| Compound | Method | Remark | Result |
|---|---|---|---|
| the gas-phase reaction TiCl3(OtBu) → TiCl3(OH) + Me2C=CH2 | transition-state theory on r²SCAN-D4//PBE0-D3(BJ) | not checked against measurements | log10 of the high-pressure-limit rate constant in s⁻¹ at 300 °C -0.2; log10 of the high-pressure-limit rate constant in s⁻¹ at 400 °C 2.0 |
| gas-phase reaction RhHF2 → RhF + HF | transition-state theory on CCSD(T)//PBE0-D3(BJ) | not checked against measurements; a large T1 diagnostic; the program warned about an electronic state | log10 of the high-pressure-limit rate constant in s⁻¹ at 200 °C 4.3; log10 of the high-pressure-limit rate constant in s⁻¹ at 300 °C 5.9; log10 of the high-pressure-limit rate constant in s⁻¹ at 400 °C 7.0 |